Simulation summary

Within DFT-HSE06, sodium barium uranium oxide (Na3Ba2UO6) [C2/m] is found to have a calculated smallest valence-to-conduction band separation at the same k-point of 3.47 eV.

K2USnO6 [Fm-3m] was studied in DFT-HSE06, where its calculated smallest valence-to-conduction band separation at the same k-point equals 3.79 eV, its calculated electronic band gap E_g with SOC included equals 3.41 eV and its calculated smallest direct gap including spin–orbit coupling (SOC) equals 3.42 eV.

Within DFT-HSE06, RbH2BrF8 [C2/m] is found to have a calculated smallest valence-to-conduction band separation at the same k-point of 5.10 eV, a calculated electronic band gap E_g with SOC included of 4.92 eV and a calculated smallest direct gap including spin–orbit coupling (SOC) of 4.96 eV.

Within r2SCAN+U, KCu7CdO2(SeO3)2Cl9 [P63/mmc] is found to have a calculated smallest valence-to-conduction band separation at the same k-point of 1.68 eV.

Within DFT-HSE06, silver lead chloride (AgPbCl3) [Cm] is found to have a calculated smallest valence-to-conduction band separation at the same k-point of 4.01 eV, a calculated electronic band gap E_g with SOC included of 3.08 eV and a calculated smallest direct gap including spin–orbit coupling (SOC) of 3.19 eV.

LiAt·H2O [Pmma] was studied in DFT-HSE06, where its calculated smallest valence-to-conduction band separation at the same k-point equals 3.75 eV, its calculated electronic band gap E_g with SOC included equals 2.85 eV and its calculated smallest direct gap including spin–orbit coupling (SOC) equals 2.94 eV.

Within DFT-HSE06, K5AtO6 [C2/m] is found to have a calculated smallest valence-to-conduction band separation at the same k-point of 2.68 eV, a calculated electronic band gap E_g with SOC included of 2.65 eV and a calculated smallest direct gap including spin–orbit coupling (SOC) of 2.72 eV.

Within GW (G₀W₀@r2SCAN), SbS2 [C2/m] is found to have a calculated smallest valence-to-conduction band separation at the same k-point of 1.37 eV, a quasiparticle weight at the valence band maximum of 0.75, a CBM quasiparticle weight Z of 0.77, a calculated electronic band gap E_g with SOC included of 1.36 eV and a calculated smallest direct gap including spin–orbit coupling (SOC) of 1.36 eV.

Y3In3ZrSe8 [R-3m] was studied in DFT-HSE06, where its calculated smallest valence-to-conduction band separation at the same k-point equals 0.51 eV, its calculated electronic band gap E_g with SOC included equals 0.49 eV and its calculated smallest direct gap including spin–orbit coupling (SOC) equals 0.49 eV.

HgCdPCl2 [C2/m] was studied in DFT-HSE06, where its calculated smallest valence-to-conduction band separation at the same k-point equals 3.45 eV, its calculated electronic band gap E_g with SOC included equals 2.95 eV and its calculated smallest direct gap including spin–orbit coupling (SOC) equals 3.44 eV.

Within DFT-HSE06, Mn6O7F5 [P1] is found to have a calculated smallest valence-to-conduction band separation at the same k-point of 3.00 eV.

Within DFT-HSE06, C4H14CaN2O7 [P-1] is found to have a calculated smallest valence-to-conduction band separation at the same k-point of 6.49 eV and a calculated electronic band gap E_g with SOC included of 6.23 eV.